First-principles data

Calculations on an Ag7 Ga8 O16 Tl1(-111) slab in #1 with r2SCAN (remark: may be polar) yield a surface energy of 0.8 J/m².
Calculations on a Ca1 In2 S4(121) slab in #74 with r2SCAN yield a surface energy of 0.5 J/m².
Calculations on a Se7 Sn5(101) slab in #12 with r2SCAN+rVV10 yield a surface energy of 0.3 J/m².
With r2SCAN, we obtain for a Ga1 Nb3 Si1(110) slab in #65 a surface energy of 2.4 J/m².